Simulation summary

At the optB88-vdW level, ordered Bi2Se0.5Te2.5 (space group R-3m, rhombohedral) shows a V/N of 35 A^3/atom.